formula  symmetry  case  theory  lowest ω_opt(Γ) (< 0 if imaginary) [1/cm]
MoSi2-type Hf2Cu  -  +1.6% biaxial strain parallel to (001), zero out-of-plane strain  SevenNet-l3i5 (machine-learned potential)  93.13
antifluorite Li2O  -  (111)-plane biaxial strain: -1%  rigid-ion Morse (force field)  495.3
LaYAl2O6  Imm2  -  GGA-PBE  18.50
cubic Li3Ge  Fm-3m, cubic  -  GGA-PBEsol  224.5